DFT results

When the CsNaHgTe2 (100) surface (space group I-4m2) (7.1 Å film) is calculated with HISS+SOC, the conduction band minimum below the vacuum level is 3.21 eV.
When Ba4Hf2ZrTiS12 (space group I4mm) is calculated with GW (G0W0@r2SCAN), the calculated band gap is 1.31 eV.
We ran DFT (PBEsol) on Zr2VTe4 (space group C2/m) and found that its electronic DOS in a window of about ±0.2 eV centered on the Fermi energy is 0.490 states/eV per atom, its spin polarization near EF is 21.98 % and its maximum local spin moment is 1.961 μB.
We ran HSE06 hybrid DFT on Si incorporated on the C sublattice in calcite (CaCO3) (1 in 8) and found that its calculated largest gap near EF is 6.288 eV and its calculated E_LUMO − E_HOMO is 6.288 eV.
When the (311) surface of ScRh3 (space group Pm-3m) (7.0 Å film) is calculated with HSE06 hybrid DFT, the electronic DOS in a window of about ±0.2 eV centered on the Fermi energy is 0.607 states/eV per atom.
We ran HSE06 hybrid DFT on Ru incorporated on the Co sublattice in Hf2MnCo3 (space group R-3m) (1 in 12) and found that its electronic DOS in a window of about ±0.4 eV centered on the Fermi energy is 0.413 states/eV per atom, its spin polarization near EF is -4.20 % and its maximum local spin moment is 3.482 μB.
When the LiFeCl4 (100) surface (space group I-4) (8.4 Å film) is calculated with HSE06 hybrid DFT, the calculated band gap is 3.57 eV.
We ran HSE06 hybrid DFT on Pd4Cu3Ga2 (space group P-3m1) (remark: doubtful: it includes the strain energy of another functional's geometry) and found that its formation enthalpy is -0.55 eV atom⁻¹.
When Mg2Rh5AlB2 (space group P4/mbm) is calculated with DFT (PBEsol), the electronic DOS in a window of about ±0.4 eV centered on the Fermi energy is 0.280 states/eV per atom.
We ran DFT (PBEsol) on neutral Sb on the As site (site 2 of 3) in In5AlAs3Sb3 (space group P3m1) (36-atom cell) and found that its calculated E_LUMO − E_HOMO is 0.000 eV.
When HfW2TiO8 (space group Imm2) is calculated with HSE06 hybrid DFT (remark: doubtful: it includes the strain energy of another functional's geometry), the formation enthalpy is -2.48 eV atom⁻¹.
We ran HSE06 hybrid DFT on Ag substituting for Al in B2 NiAl (space group Pm-3m) (1 in 16) and found that its substitutional energy is 1.94 eV.
When Cu2RuPtZn (space group C2) is calculated with HSE06 hybrid DFT, the cell volume per atom is 13.3 Å³ per atom.
When Pb substituting for Ge in half-Heusler TiPtGe (space group F-43m) (1 in 8) is calculated with DFT (PBEsol), the substitutional energy is 1.46 eV.
When a (100) film of Al2BP3 (about 7 Å thick (on the ordered crystal's own axes), with Sb for the outermost P) is calculated with TASK, the ionisation energy is 5.08 eV.
When YOs2Si2 (space group I4/mmm) is calculated with DFT (PBEsol), the electronic DOS in a window of about ±0.2 eV centered on the Fermi energy is 0.582 states/eV per atom.
When the (100) surface of BaMnFeAs2 (space group I-4m2) (7.9 Å film) is calculated with r2SCAN meta-GGA (remark: doubtful), the magnetic moment is 1.39 μB/atom.
When the (001) surface of MnAu2Sn6 (space group Immm) (14.3 Å film) is calculated with optB88-vdW (remark: doubtful: it includes the strain energy of another functional's geometry), the surface energy γ is 0.59 J m-2.
When Fe incorporated on the Cd sublattice in CdP2 (space group Pna21) (25% Fe) is calculated with HSE06 hybrid DFT, the calculated largest gap near EF is 1.651 eV, the calculated E_LUMO − E_HOMO is 1.651 eV, the total magnetic moment per cell is 4 μB and the maximum local spin moment is 3.521 μB. As measured, undoped CdP2 (phase not stated) has a band gap of 2.02 eV.
We ran HSE06 hybrid DFT on Y6GaSn2 (space group P-62m) and found that its electronic DOS in a window of about ±0.2 eV centered on the Fermi energy is 0.999 states/eV per atom.
When TiAlN2 (space group R-3m) is calculated with MACE-MPA-0 (machine-learned potential), the cell volume per atom is 9.1 Å³ per atom.
When Mn2Fe2PdNi5 (space group Pmmm) is calculated with r2SCAN meta-GGA, the electronic DOS in a window of about ±0.4 eV centered on the Fermi energy is 0.713 states/eV per atom, the spin polarization near EF is -44.14 %, the VRH shear modulus G is 71.44 GPa, the E_Hill is 188.5 GPa, the highest Γ-point phonon frequency of the simulation cell is 283.1 cm-1 and the maximum local spin moment is 3.688 μB.
When a sheet of SbSeCl (space group C2/m) (4 layers) is calculated with HSE06+D3, the ionisation energy is 6.30 eV.
We ran WC on CoPd5HfGe4 (space group Amm2) (remark: doubtful: it includes the strain energy of another functional's geometry) and found that its ΔH_mix relative to Co6HfGe4 (P-6m2) and Pd6HfGe4 (P-6m2) is 14.94 meV/atom.